First-principles data

Calculations on the CHCCHCHCC adsorbate on Ru(10-11) with RPBE//rev-vdW-DF2 (remark: the same calculation in rev-vdW-DF2 missed its lab check) yield a formation energy (against CH4(g) and H2(g)) of 7.14 eV.